Calculated properties

## a-HfO2 (6.7 OH/nm²), reaction O-[C4H12NSi]* + Hf(NMe2)4 → O-Hf(NMe2)3* + [C4H12NSi]NMe2 (Hf(NMe2)4 = tetrakis(dimethylamido)hafnium) at a full inhibitor layer of bis(dimethylamino)dimethylsilane (bound by SiMe2(NMe2)2 + H* → SiC4H12N* + C2H7N; 1.7 per nm²), 1.19 nm² supercell, gas pressure 10 Pa
transition-state theory on r2SCAN+rVV10 results
remark: not checked against measurements; a higher saddle may lie on the way; an unconfirmed saddle; one patch of a glass that a learned potential made; other bonds change too; with estimated vibrations
log10 of the pre-exponential factor for the reaction from the adsorbed state in s⁻¹ at 250 °C: 8.3
lg(k/s⁻¹) for the reaction starting from the adsorbed state, 250 °C: -8.2

## methylated amorphous SiO2 with 2.8 × 10¹⁴ Si-CH3/cm² and 1.4 × 10¹⁴ OH/cm² (SiOCH model), reaction O-[C3H9Si]* + Si(NCO)4 → O-Si(NCO)3* + [C3H9Si]NCO at a full inhibitor layer of (dimethylamino)trimethylsilane (bound by SiMe3(NMe2) + H* → SiC3H9* + C2H7N; 0.7 per nm²), 1.45 nm² supercell, gas pressure 10 Pa
transition-state theory on r2SCAN+rVV10 results
remark: not checked against measurements; one patch of a glass that a learned potential made; the slab may have a lower form; with estimated vibrations
log10 of the site-normalised net rate (s⁻¹) at 150 °C, parallel reactions not considered: -21.9
log10 of the site-normalised net rate (s⁻¹) at 250 °C, parallel reactions not considered: -18.3
log10 of the site-normalised net rate (s⁻¹) at 350 °C, parallel reactions not considered: -15.8

## bare Ru(0001) surface, reaction Rh(acac)3 → C15H20O6Rh* + H* (by C-H scission; Rh(acac)3 = tris(acetylacetonato)rhodium) at a full inhibitor layer of aniline (bound by aniline → C6H6N* + ½ H2; 1.9 per nm²), less one molecule per cell,, 1.57 nm² supercell, gas pressure 10 Pa
transition-state theory on optB88-vdW//r2SCAN+rVV10 results
remark: not checked against measurements; assumes that the H is carried off; with estimated vibrations
log10 of the site-normalised net rate (s⁻¹) at 150 °C, parallel reactions not considered: 4.1
log10 of the site-normalised net rate (s⁻¹) at 250 °C, parallel reactions not considered: 4.1
log10 of the site-normalised net rate (s⁻¹) at 350 °C, parallel reactions not considered: 4.0

## bare W(110) surface, reaction Ru(tmm)(CO)3 → C7H5O3Ru* + H* (by C-H scission; Ru(tmm)(CO)3 = tricarbonyl(trimethylenemethane)ruthenium) at a full inhibitor layer of acetylacetone (enol) (bound by Hacac → C5H7O2* + ½ H2; 2.7 per nm²), 1.48 nm² supercell, gas pressure 10 Pa
transition-state theory on rev-vdW-DF2//r2SCAN+rVV10 results
remark: not checked against measurements; an unconfirmed saddle; the top may be a constrained point on the way into the layer; with estimated vibrations
Arrhenius activation energy for reaction from the adsorbed state (250 °C): 2.35 eV
lg(k/s⁻¹) for the reaction starting from the adsorbed state, 250 °C: -12.3
lg(k_rev/s⁻¹), T = 250 °C: 6.3
log10 of the reaction probability at 250 °C: -27.2